Calculated properties

gas-phase ion-pair formation e⁻ + Se(OH)(OMe) → Se(OMe)⁺ + OH⁻ + e⁻ / PBE0-D3(BJ)//ωB97X-D3(BJ) (remark: not checked against measurements) / thermochemical threshold energy at 0 K 9.91 eV
dissociation of an isolated CF₃OCH₃ molecule into CH₃OCF₂ and F⁻ upon capture of a free electron, parent molecule: methyl trifluoromethyl ether / CCSD(T)//ωB97X-D3(BJ) (remark: not checked against measurements) / thermochemical threshold energy at 0 K 2.13 eV
the gas-phase dissociative electron attachment e⁻ + CoCl2(NHMe2) → CoCl(NHMe2)⁻ (as loosely held pieces) + Cl / r2SCAN-D4//ωB97X-D3(BJ) (remark: not checked against measurements) / thermochemical threshold energy at 0 K 3.75 eV
gas-phase dissociative ionization e⁻ + AlMe3(OMe2) → AlMe2(OMe2)⁺ + CH3 + 2 e⁻ / B2GP-PLYP-D3(BJ)//ωB97X-D3(BJ) (remark: not checked against measurements) / thermochemical threshold energy at 0 K 8.22 eV
the gas-phase dissociative ionization e⁻ + Zr(OiPr)2 → Zr(OiPr)⁺ + OiPr + 2 e⁻ / PBE0-D3(BJ)//ωB97X-D3(BJ) (remark: not checked against measurements; a ground state's spin is unsure) / thermochemical threshold energy at 0 K 10.61 eV
gas-phase dissociative ionization e⁻ + MgH(OEt) → Mg(OEt) + H⁺ + 2 e⁻ / ωB97M-V//ωB97X-D3(BJ) (remark: not checked against measurements) / thermochemical threshold energy at 0 K 16.54 eV
gas-phase dissociative electron attachment e⁻ + SbH2(SiMe3) → SbH(SiMe3) + H⁻ / ωB97M-V//ωB97X-D3(BJ) (remark: not checked against measurements) / thermochemical threshold energy at 0 K 2.01 eV
gas-phase reaction e + SiHF₂I → SiF₂I + H⁺ + 2e / B2GP-PLYP-D3(BJ)//ωB97X-D3(BJ) (remark: not checked against measurements) / thermochemical threshold energy at 0 K 17.44 eV
gas-phase dissociative ionization e⁻ + AlMe2(StBu) → AlMe2⁺ + StBu + 2 e⁻ / PBE0-D3(BJ)//ωB97X-D3(BJ) (remark: not checked against measurements) / thermochemical threshold energy at 0 K 10.05 eV
gas-phase dissociative ionization e⁻ + SiMe2Ph → SiMePh + CH3⁺ + 2 e⁻ / r2SCAN-D4//ωB97X-D3(BJ) (remark: not checked against measurements) / thermochemical threshold energy at 0 K 12.92 eV
gas-phase reaction e + BClBr → BCl + Br⁺ + 2e / B2GP-PLYP-D3(BJ)//ωB97X-D3(BJ) (remark: not checked against measurements) / thermochemical threshold energy at 0 K 14.43 eV
the gas-phase dissociative ionization e⁻ + TaO2(OH) → TaO2⁺ + OH + 2 e⁻ / r2SCAN-D4//ωB97X-D3(BJ) (remark: not checked against measurements) / thermochemical threshold energy at 0 K 13.59 eV